{"compound": "Sr2MnO4", "space_group": "I4/mmm", "method": "Meep, on r²SCAN with the gap of HSE06", "wire-grid extinction ratio at 248 nm [dB]": 22.7, "wire-grid transmittance at 248 nm [%]": 49}
{"compound": "Gd4Si3", "space_group": "I-43d, No. 220", "method": "Meep, on r²SCAN", "wire-grid extinction ratio at 248 nm [dB]": 27.0, "wire-grid transmittance at 248 nm [%]": 44}
{"compound": "MgMo2O4", "space_group": "Fd-3m, No. 227", "method": "Meep, on r²SCAN+U with the gap of HSE06", "wire-grid extinction ratio at 248 nm [dB]": 6.7, "wire-grid transmittance at 248 nm [%]": 77}
{"compound": "titanium monoxide", "space_group": "Fm-3m, No. 225", "method": "Meep, on r²SCAN", "wire-grid extinction ratio at 248 nm [dB]": -0.1, "wire-grid transmittance at 248 nm [%]": 68}
{"compound": "alpha-tantalum hemicarbide", "method": "Meep, on r²SCAN+D4", "wire-grid extinction ratio at 248 nm [dB]": 36.8, "wire-grid transmittance at 248 nm [%]": 43}
{"compound": "Sc5Sb4S", "space_group": "I4/m", "method": "Meep, on r²SCAN+rVV10", "wire-grid extinction ratio at 248 nm [dB]": 25.7, "wire-grid transmittance at 248 nm [%]": 44}
{"compound": "Na25Bi3O18", "space_group": "P-3, No. 147", "method": "Meep, on r²SCAN+rVV10 with the gap of HSE06", "wire-grid extinction ratio at 248 nm [dB]": 8.0, "wire-grid transmittance at 248 nm [%]": 65}
{"compound": "AcIn5", "space_group": "P6/mmm", "method": "Meep, on r²SCAN", "wire-grid extinction ratio at 248 nm [dB]": 17.8, "wire-grid transmittance at 248 nm [%]": 50}
{"compound": "Sc4Bi3Se", "space_group": "Cmmm, No. 65", "system": "gap: HSE06, wavelength: 248, period: 100, width: 30, height: 150", "method": "an index that was given by hand", "remark": "with an index that was given by hand", "wire-grid extinction ratio at 248 nm [dB]": 25.3, "wire-grid transmittance at 248 nm [%]": 48, "film's refractive index n at 248 nm": 1.63, "film's extinction coefficient k at 248 nm": 2.48}
{"compound": "ferroelectric strontium bismuth niobate", "method": "Meep, on r²SCAN with the gap of HSE06", "wire-grid extinction ratio at 248 nm [dB]": 11.4, "wire-grid transmittance at 248 nm [%]": 57}
{"compound": "ZrMn6Si6", "space_group": "P6/mmm, No. 191", "method": "Meep, on r²SCAN", "wire-grid extinction ratio at 248 nm [dB]": 39.0, "wire-grid transmittance at 248 nm [%]": 42}
{"compound": "Pt2Zn3Sn2", "space_group": "P63/mmc", "method": "Meep, on r²SCAN+rVV10", "wire-grid extinction ratio at 248 nm [dB]": 25.1, "wire-grid transmittance at 248 nm [%]": 45}
{"compound": "YHf3N4", "space_group": "C2/m, No. 12", "method": "Meep, on r²SCAN", "wire-grid extinction ratio at 248 nm [dB]": 16.6, "wire-grid transmittance at 248 nm [%]": 58}
{"compound": "Sc2IrGa8", "space_group": "P4/mmm, No. 123", "method": "Meep, on r²SCAN+rVV10", "wire-grid extinction ratio at 248 nm [dB]": 27.7, "wire-grid transmittance at 248 nm [%]": 52}
{"compound": "V7(PO4)6", "space_group": "P-1, No. 2", "method": "Meep, on r²SCAN", "wire-grid extinction ratio at 248 nm [dB]": 3.0, "wire-grid transmittance at 248 nm [%]": 86}
{"compound": "orthorhombic perovskite PbRuO3", "space_group": "Pnma, No. 62", "method": "Meep, on r²SCAN", "wire-grid extinction ratio at 248 nm [dB]": 32.8, "wire-grid transmittance at 248 nm [%]": 45}
{"compound": "Fe2Rh5Si", "space_group": "Pbam", "method": "Meep, on r²SCAN", "wire-grid extinction ratio at 248 nm [dB]": 22.5, "wire-grid transmittance at 248 nm [%]": 47}
{"compound": "AgCuNiSnO4", "space_group": "P2/m, No. 10", "method": "Meep, on r²SCAN with the gap of HSE06", "wire-grid extinction ratio at 248 nm [dB]": 34.7, "wire-grid transmittance at 248 nm [%]": 44}
{"compound": "Ag2CdGeTe3Se", "space_group": "Cm, No. 8", "system": "gap: G0W0, wavelength: 248, period: 100, width: 30, height: 150", "method": "Meep, on r²SCAN+rVV10 with the gap of G₀W₀@r²SCAN", "wire-grid extinction ratio at 248 nm [dB]": 36.1, "wire-grid transmittance at 248 nm [%]": 43}
{"compound": "yuanjiangite (AuSn)", "method": "Meep, on r²SCAN", "wire-grid extinction ratio at 248 nm [dB]": 13.3, "wire-grid transmittance at 248 nm [%]": 39}
{"compound": "Gd3CuO6", "space_group": "P-1, No. 2", "method": "Meep, on r²SCAN+U with the gap of HSE06", "wire-grid extinction ratio at 248 nm [dB]": 5.1, "wire-grid transmittance at 248 nm [%]": 79}
{"compound": "Sr6Fe(CN2)2N3", "space_group": "P2_12_12, No. 18", "method": "Meep, on r²SCAN with the gap of HSE06", "wire-grid extinction ratio at 248 nm [dB]": 15.2, "wire-grid transmittance at 248 nm [%]": 55}
{"compound": "Ba2LaRh", "space_group": "P4/nmm", "method": "Meep, on r²SCAN+rVV10", "wire-grid extinction ratio at 248 nm [dB]": 11.5, "wire-grid transmittance at 248 nm [%]": 36}
{"compound": "Li2C2", "space_group": "Immm", "method": "Meep, on r²SCAN with the gap of HSE06", "wire-grid extinction ratio at 248 nm [dB]": 2.1, "wire-grid transmittance at 248 nm [%]": 92}
{"compound": "Fe2MoAl", "space_group": "Fm-3m", "system": "gap: HSE06, wavelength: 248, period: 100, width: 30, height: 300", "method": "Meep, on r²SCAN", "wire-grid extinction ratio at 248 nm [dB]": 50.9, "wire-grid transmittance at 248 nm [%]": 28}
{"compound": "Ti2CuIn", "space_group": "P4/mmm, No. 123", "method": "Meep, on r²SCAN", "wire-grid extinction ratio at 248 nm [dB]": 34.8, "wire-grid transmittance at 248 nm [%]": 46}
{"compound": "Sr4Pd5Zn3", "space_group": "Pm, No. 6", "method": "Meep, on r²SCAN", "wire-grid extinction ratio at 248 nm [dB]": 11.5, "wire-grid transmittance at 248 nm [%]": 36}
{"compound": "CuNi9O10", "space_group": "P-1, No. 2", "method": "Meep, on r²SCAN+U with the gap of HSE06", "wire-grid extinction ratio at 248 nm [dB]": 3.7, "wire-grid transmittance at 248 nm [%]": 89}
{"compound": "Cs2V5O13", "space_group": "I4mm", "method": "Meep, on r²SCAN with the gap of HSE06", "wire-grid extinction ratio at 248 nm [dB]": 6.3, "wire-grid transmittance at 248 nm [%]": 80}
{"compound": "Hf2PtCu", "space_group": "Fm-3m, No. 225", "method": "Meep, on r²SCAN", "wire-grid extinction ratio at 248 nm [dB]": 36.5, "wire-grid transmittance at 248 nm [%]": 43}
{"compound": "V6MnGa", "space_group": "Pm-3, No. 200", "method": "Meep, on r²SCAN", "wire-grid extinction ratio at 248 nm [dB]": 28.5, "wire-grid transmittance at 248 nm [%]": 56}
{"compound": "Na2HgPb", "space_group": "Cmcm", "method": "Meep, on r²SCAN+rVV10", "wire-grid extinction ratio at 248 nm [dB]": 11.8, "wire-grid transmittance at 248 nm [%]": 36}